Calculated properties

(1-ethyl-1,4-cyclohexadiene)(ethylbenzene)ruthenium adsorbed on a full inhibitor layer of trimethoxy(propyl)silane (bound by Si(nPr)(OMe)3 + H* → SiC5H13O2* + CH4O; 2.8 per nm²) on amorphous SiO$_{2}$ film surface with an areal OH density of 4.1/nm² (in-plane cell area 1.45 nm², pressure of the gas 10 Pa) was studied in transition-state theory on rev-vdW-DF2//r²SCAN+rVV10 (remark: not checked against measurements; crowded by its periodic images; one patch of a glass that a learned potential made; the slab has a lower form; with estimated vibrations), where its log10(equilibrium coverage) of the molecularly adsorbed species at 250 °C, as a fraction of sites and with reactions neglected equals -10.5.

Within transition-state theory on rev-vdW-DF2//r²SCAN+rVV10, bis(cyclopentadienyl)dimethylhafnium adsorbed on TiN(111) surface with a full O monolayer at bulk-continuation N sites, one in three O present as O-H (in-plane cell area 0.93 nm², pressure of the gas 10 Pa) (remark: not checked against measurements) is found to have a log10(equilibrium coverage) of the molecularly adsorbed species at 250 °C, as a fraction of sites and with reactions neglected of -6.9.

MoOF4 adsorbed on amorphous HfO$_{2}$ film surface with an areal OH density of 6.7/nm² (in-plane cell area 1.19 nm², pressure of the gas 10 Pa) was studied in transition-state theory on r²SCAN+rVV10 (remark: not checked against measurements; includes a rearrangement of the surface; one patch of a glass that a learned potential made; the adsorbed molecule has a nearly broken bond), where its log10(equilibrium coverage) of the molecularly adsorbed species at 250 °C, as a fraction of sites and with reactions neglected equals 0.0.

Within transition-state theory on rev-vdW-DF2//r²SCAN+rVV10, H2O adsorbed on a full inhibitor layer of methoxytrimethylsilane (bound by SiMe3(OMe) → SiC4H11O* + ½ H2; 2.5 per nm²) on clean Ru(0001) (in-plane cell area 1.57 nm², pressure of the gas 10 Pa) (remark: r2SCAN+rVV10 missed its lab check on layers' densities and losses; includes a rearrangement of the surface; some of the layer's molecules broke further as it was packed) is found to have a log10(equilibrium coverage) of the molecularly adsorbed species at 250 °C, as a fraction of sites and with reactions neglected of -9.8.

Within transition-state theory on ωB97M-V//r²SCAN+rVV10, tricarbonyl(trimethylenemethane)ruthenium adsorbed on a full inhibitor layer of benzotriazole (bound by benzotriazole + NH2* → C6H4N3* + NH3; 3.4 per nm²) on amorphous Si$_{3}$N$_{4}$ surface with 4.3 NH$_{2}$ nm⁻² and 4.3 NH nm⁻² (in-plane cell area 1.16 nm², pressure of the gas 10 Pa) (remark: not checked against measurements; one patch of a glass that a learned potential made; the slab has a lower form; with estimated vibrations) is found to have a log10(equilibrium coverage) of the molecularly adsorbed species at 250 °C, as a fraction of sites and with reactions neglected of -7.9.

AlCl3 adsorbed on a full inhibitor layer of (dimethylamino)trimethylsilane (bound by SiMe3(NMe2) → SiC5H14N* + ½ H2; 2.0 per nm²) on bare W(110) (1.48 nm² cell, gas at 10 Pa) was studied in transition-state theory on rev-vdW-DF2//r²SCAN+rVV10 (remark: not checked against measurements; with estimated vibrations), where its log10(equilibrium coverage) of the molecularly adsorbed species at 250 °C, as a fraction of sites and with reactions neglected equals -1.2.

Within transition-state theory on ωB97M-V//r²SCAN+rVV10, MoO2Cl2 adsorbed on a full inhibitor layer of (dimethylamino)trimethylsilane (bound by SiMe3(NMe2) + H* → SiC3H9* + C2H7N; 2.7 per nm²), less one molecule per cell, on amorphous Al$_{2}$O$_{3}$ film surface with an areal OH density of 7.2/nm² (in-plane cell area 1.11 nm², pressure of the gas 10 Pa) (remark: not checked against measurements; one patch of a glass that a learned potential made; the slab has a lower form; with estimated vibrations) is found to have a log10(equilibrium coverage) of the molecularly adsorbed species at 400 °C, as a fraction of sites and with reactions neglected of -2.5.

Bis(cyclopentadienyl)ruthenium adsorbed on a full inhibitor layer of aniline (bound by aniline → C6H6N* + ½ H2; 5.4 per nm²) on clean Cu(111) (in-plane cell area 1.48 nm², pressure of the gas 10 Pa) was studied in transition-state theory on optB88-vdW//r²SCAN+rVV10 (remark: not checked against measurements; with estimated vibrations), where its log10(equilibrium coverage) of the molecularly adsorbed species at 250 °C, as a fraction of sites and with reactions neglected equals -7.7.